Calculated properties

Within PBE, zinc silicon nitride (ZnSiN2) (P3m1, no. 156) is found to have a calculated band gap of 0.77 eV.